We ran DFT-PBEsol on monoclinic Sn6GeSi9 (space group Cm, No. 8) and found that its calculated gap between filled and empty levels is 0.000 eV.
We ran DFT-HSE06 on Al2PSb (space group R-3m) and found that its calculated band gap is 0.00 eV.
We ran DFT-r2SCAN on PtI2Br (space group C2/c) and found that its mean distance from I to its 2 nearest neighbours is 2.812 Å.
We ran DFT-PBEsol on the Bi_Ba defect in cubic barium zirconate (space group Pm-3m, No. 221) (1 in 8) (remark: doubtful) and found that its net spin moment of the cell is 0.098 μB and its largest spin moment on one atom is 0.012 μB.
We ran LMBJ on the Sn_Tl defect in CrVO4-type thallium(III) phosphate (1 in 6) and found that its calculated widest gap near the Fermi level is 2.732 eV and its calculated gap between filled and empty levels is 0.000 eV.
We ran DFT-r2SCAN on the Zr_Ag defect in trigonal silver aluminum sulfide (space group P3m1, No. 156) (1 in 9) and found that its lattice constant a is 3.515 Å, its lattice constant c is 6.956 Å, its mean distance from the doped site to its 4 nearest neighbours is 2.660 Å and its change in volume per atom is 1.417 %.
When a (110) slab of MnNi2Al3 intermetallic (about 8 Å thick, with In for the outermost Al) is calculated with DFT (LDA), the net moment is 0.42 μB per atom.
When a neutral As vacancy (5-fold site) in Sr2Cu4GeAs3 (space group P-4m2) (30-atom cell) is calculated with DFT-r2SCAN, the density of states within about 0.4 eV of the Fermi level is 0.339 states/eV per atom.
When the Co_Pt defect (5-fold site) in tetragonal GdPt2Si2 (gadolinium platinum silicide) (space group P4/nmm, No. 129) (12.5% Co) is calculated with DFT-PBEsol, the density of states within about 0.4 eV of the Fermi level is 0.548 states/eV per atom, the spin polarisation near the Fermi level is -12.69 %, the net spin moment of the cell is 28.17 μB and the largest spin moment on one atom is 6.995 μB.
We ran DFT-r2SCAN on the (110) surface of ScPt2In (space group Fm-3m) (6.9 Å film) and found that its surface energy is 1.17 J/m².
We ran DFT-HSE06 on monoclinic Y5Ga3 intermetallic (space group C2/m, No. 12) and found that its density of states within about 0.4 eV of the Fermi level is 0.600 states/eV per atom.
We ran DFT-r2SCAN on hexagonal Ca3Ag3As2Sb (space group P-62m, No. 189) and found that its calculated band gap is 0.00 eV.